DFT-r2SCAN gives Al3GaO6 (space group Cm) (remark: without LO-TO splitting) a top optical phonon of 823 cm-1.

DFT (LDA) gives NiAs-type ScTe a density of states within about 0.2 eV of the Fermi level of 0.791 states/eV per atom and a mean Fermi velocity of 3.141 10⁵ m/s.